Calculated properties

compound & system & theory & remark & result \\
\hline
substitutional N_Si near the interface of Si4O5N2 with an Si(001) substrate & Si side of interface 1, d = 3.9 Å & HISS & one site in one model; the same calculation in HSE06 missed its lab check & +1/0 CTL with respect to the VBM of Si 0.29 eV; 0/-1 CTL with respect to the VBM of Si 1.24 eV \\
S on Si's site near the interface of SiO2 on Si(001) (model 3) & 3.7 Å into the Si from interface 1 & hybrid DFT (HSE06) & one site in one model; this method missed its lab check & +1/0 CTL with respect to the VBM of Si 0.70 eV \\
interstitial H near the HfSiO4/Si(001) interface & a-HfSiO4, 0.2 Å from interface 2 (bottom Si(001) face against HfSiO4), 1 O neighbours for q = +1, 1 Si neighbours for q = -1 & TASK & one site in one model; the same calculation in HSE06 missed its lab check & 0/-1 CTL with respect to the VBM of Si 0.41 eV \\
interstitial O near the HfO2/Si(001) interface & 0.7 Å into the Si from interface 1, the upper (001) face of Si against HfO2, bonded to 2 Si at charge 0, bonded to 1 Hf + 2 Si at charge -2 & DFT (r2SCAN) & one site in one model; one charge is only metastable; not converged with the cell's size; the same calculation in HSE06 missed its lab check & 0/-1 CTL with respect to the VBM of Si 2.07 eV \\
silicon vacancy close to the Si(001)/Si2N2O interface & depth 2.3 Å in Si (interface 1), site coordinated by 4 Si & DFT (r2SCAN) & one site in one model; one charge is only metastable; a nearby site is lower; a lower state of another sort isn't counted; includes a wider rearrangement of the stack; not converged with the cell's size; the same calculation in HSE06 missed its lab check & +2/+1 CTL with respect to the VBM of Si -0.15 eV; 0/-2 CTL with respect to the VBM of Si 1.09 eV \\
a Si vacancy with added 3 H near the interface of Si3N4 on Si(001) & 3.8 Å into the Si from interface 1 & hybrid DFT (HSE06) & one site in one model; this method missed its lab check & +1/0 CTL with respect to the VBM of Si 0.41 eV; 0/-1 CTL with respect to the VBM of Si 0.85 eV \\
interstitial H near the interfaces of the Hf0.5Zr0.5O2/SiO2/Si(001) structure & interface 2 (first one between SiO2 and Hf0.5Zr0.5O2), 2.3 Å into a-Hf0.5Zr0.5O2, bonded to 1 O (charge +1) or 2 Hf (charge -1) & DFT (r2SCAN) & one site in one model; the glass itself may hold the carrier; includes a wider rearrangement of the stack; not converged with the cell's size; the same calculation in HSE06 missed its lab check & +1/-1 CTL with respect to the VBM of Si 0.58 eV \\
interstitial H near the interfaces of the ZrO2/SiO2/Si(001) structure & interface 2 (first one between SiO2 and ZrO2), 0.4 Å into a-ZrO2, bonded to 1 O (charge +1) or 2 Zr (charge -1) & DFT (r2SCAN) & one site in one model; includes a wider rearrangement of the stack; its depth differs with its charge; the same calculation in HSE06 missed its lab check & +1/-1 CTL with respect to the VBM of Si 0.29 eV \\